Computed values

1. Sc<sub>6</sub>PtCu<sub>5</sub> (space group Cmmm, no. 65), neutral platinum-on-copper antisite defect (site 1 of 3), 36-atom host supercell, chemical potentials taken from the elemental phases: PET-OMat-S (machine-learned potential) formation energy -2.05 eV
2. Ti<sub>4</sub>C<sub>2</sub>AsP (space group P-6m2, no. 187), neutral carbon-on-arsenic antisite defect, 32-atom host supercell, chemical potentials taken from the elemental phases: optPBE-vdW (remark: doubtful: it includes the strain energy of another functional's geometry) formation energy 2.38 eV
3. Mn<sub>3</sub>ZnF<sub>8</sub> (space group C222, no. 21), neutral fluorine vacancy defect (site 3 of 3), 36-atom host supercell, chemical potentials taken from the elemental phases: DFT-r2SCAN (remark: not the ground state) formation energy 5.36 eV
4. InAl<sub>5</sub>As<sub>6</sub> (space group C2, no. 5), neutral arsenic vacancy defect (next to 3 Al and 1 In), 48-atom host supercell, chemical potentials taken from the elemental phases: DFT (LDA) (remark: doubtful: it includes the strain energy of another functional's geometry) formation energy 3.62 eV